Computed values

beta-Ga2O3, iron dopant on a gallium site (Fe(Ga)), charge +1, spin 2, on the Ga site with 6 O at a mean 2.00 Å, about C1 symmetry, nucleus: Ga with 4 O at 1.82 to 1.90 Å, 3.32 Å from the atom with the most spin; DD-PBE0 on HSE06 geometries (remark: the ground state is unsure); CQ(⁶⁹Ga): 22.1 MHz; atomic spin population (Voronoi partitioning): 0.005 electrons
a-SiOCN containing 11 at.% H (Si40O40N18C10H14 cell), one Ar atom, at one cell's bottleneck, in a ring of 8 Si, 1 C, 2 N and 5 O atoms, centred 2.12 Å from the nearest atom of the undisturbed glass, closest contact Ar to H 2.34 Å; transition-state theory on r²SCAN+rVV10 (remark: not checked against measurements; the glass is a bond-switching model; may hold only below about 10^5 Pa; uncertain by an order of magnitude or more; a real film may be far more permeable); log₁₀[P/(mol m⁻¹ s⁻¹ Pa⁻¹)] (that cell, dilute gas, 25 °C): -22.4
bare C54-TiSi2(001), etch step XeF2(g) → 2 F (each on 1 Ti) + Xe (on 1 Ti) (XeF2 breaking its Xe-F bond), 1.57 nm² cell; r²SCAN+rVV10 (remark: not checked against measurements; the surface is metastable, as it has a lower form); reaction energy with the separated reactants as the zero of energy: -8.53 eV
a free-standing (011) film of 8 cation layers cut from polar orthorhombic (Pca21) ZrO2, polar axis c, at -1.5% biaxial strain, with 1 × (OH⁻ added on the positive face and H⁺ added on the negative face) per 37 Å² cell; HSE06 on r²SCAN+rVV10 geometries (remark: not checked against measurements; rough, as the bare film leaves this phase); E(products) − E(reactants) per pair of charges put on the faces when the bare slab takes up H2O: -0.458 eV